First-principles data

At the r2SCAN level, the tetragonal tungsten bronze Ba3O15Ta5(110) surface shows a surface energy per unit area of 1.29 J/m2.